DFT results

zinc sulphide [P3m1], -1.6% biaxial strain in the (11-20) plane by r2SCAN meta-GGA → out-of-plane strain normal to (11-20) 1.300 %
Mg3Y3Au2Cu [P-62m], -1.2% biaxial strain in the (11-20) plane by r2SCAN meta-GGA → out-of-plane strain normal to (11-20) 1.299 %
ZrMo2SiC4 [P3m1], +0.5% biaxial strain in the (11-20) plane by r2SCAN meta-GGA → out-of-plane strain normal to (11-20) -0.447 %
TiPtS2Se2 [P-3m1], -2.25% biaxial strain in the (11-20) plane by r²SCAN+rVV10 → out-of-plane strain normal to (11-20) 0.978 %
FeCo9Pt2 [P3m1], +3% biaxial strain in the (11-20) plane by DFT (PBEsol) → out-of-plane strain normal to (11-20) -1.907 %
Mg2Hg6S5Se3 [P3m1], -2.4% biaxial strain in the (11-20) plane by r2SCAN meta-GGA → out-of-plane strain normal to (11-20) 2.872 %
In2Al2P3Sb [R3m], -1% biaxial strain in the (11-20) plane by r2SCAN meta-GGA → out-of-plane strain normal to (11-20) 0.693 %
Ta2V3W [R-3m], +1% biaxial strain in the (11-20) plane by r2SCAN meta-GGA → out-of-plane strain normal to (11-20) -0.997 %
LaGa2 [P6/mmm], -2.4% biaxial strain in the (11-20) plane by DFT (PBEsol) → out-of-plane strain normal to (11-20) 1.244 %
CV2 [P-3m1], +2% biaxial strain in the (11-20) plane by r2SCAN meta-GGA → out-of-plane strain normal to (11-20) -1.011 %
silver cyanide [R3m], +0.5% biaxial strain in the (11-20) plane by HSE06+D3 → out-of-plane strain normal to (11-20) -0.555 %
Ti3Si5C8 [P3m1], +2% biaxial strain in the (11-20) plane by HSE06 hybrid DFT → out-of-plane strain normal to (11-20) -0.969 %
Ca2TiRh3 [R-3m], +1.2% biaxial strain in the (11-20) plane by r2SCAN meta-GGA → out-of-plane strain normal to (11-20) -0.977 %
MgHg3S4 [R3m], +3% biaxial strain in the (11-20) plane by r2SCAN meta-GGA → out-of-plane strain normal to (11-20) -2.954 %
BaCoZnAl [R3m], +1.5% biaxial strain in the (11-20) plane by r2SCAN meta-GGA → out-of-plane strain normal to (11-20) -0.793 %
IrCu11 [P-62m], +3% biaxial strain in the (11-20) plane by r2SCAN meta-GGA → out-of-plane strain normal to (11-20) -2.965 %
Eu3HgSTe3 [R3m], +3% biaxial strain in the (11-20) plane by DFT (PBEsol) → out-of-plane strain normal to (11-20) -2.541 %
Ti3GeN2 [P6_3/mmc], -1.5% biaxial strain in the (11-20) plane by r2SCAN meta-GGA → out-of-plane strain normal to (11-20) 1.123 %
sodium chloride [R3m], +1.5% biaxial strain in the (11-20) plane by r2SCAN meta-GGA → out-of-plane strain normal to (11-20) -1.996 %
BiNi2GaO6 [R3], -1.2% biaxial strain in the (11-20) plane by HSE06 hybrid DFT → out-of-plane strain normal to (11-20) 1.002 %
Cd5Se4Te [R3m], +0.5% biaxial strain in the (11-20) plane by HSE06 hybrid DFT → out-of-plane strain normal to (11-20) -0.488 %
wurtzite zinc telluride [P6_3mc], -3% biaxial strain in the (11-20) plane by HSE06 hybrid DFT → out-of-plane strain normal to (11-20) 2.604 %
Ga2Al4AsBi5 [P3m1], +2% biaxial strain in the (11-20) plane by DFT (PBEsol) (remark: doubtful) → out-of-plane strain normal to (11-20) -1.522 %
InAl3Sb3As [P3m1], -1% biaxial strain in the (11-20) plane by r2SCAN meta-GGA → out-of-plane strain normal to (11-20) 0.682 %
Ti2NbCo6Ni3 [R3m], +0.5% biaxial strain in the (11-20) plane by r2SCAN meta-GGA → out-of-plane strain normal to (11-20) -0.373 %
Hf3Zr3GeSi2 [P-62m], +1.5% biaxial strain in the (11-20) plane by r2SCAN meta-GGA → out-of-plane strain normal to (11-20) -1.111 %
corundum-type Mg4Ta2O9 [P-3c1], +3% biaxial strain in the (11-20) plane by DFT (PBEsol) → out-of-plane strain normal to (11-20) -2.150 %
Fe5Ge [P-3m1], +1% biaxial strain in the (11-20) plane by DFT (PBEsol) → out-of-plane strain normal to (11-20) -0.679 %
2H-barium nickelate [P6_3/mmc], -1% biaxial strain in the (11-20) plane by HSE06 hybrid DFT → out-of-plane strain normal to (11-20) 0.614 %
In2Ga4AlSb7 [R3m], +4.5% biaxial strain in the (11-20) plane by r2SCAN meta-GGA → out-of-plane strain normal to (11-20) -2.176 %
Zr3PdNiCuAl3 [P-6], -0.75% biaxial strain in the (11-20) plane by r2SCAN meta-GGA → out-of-plane strain normal to (11-20) 0.727 %
Hf3Zr3PtSb2 [P-62m], +1% biaxial strain in the (11-20) plane by r2SCAN meta-GGA → out-of-plane strain normal to (11-20) -0.779 %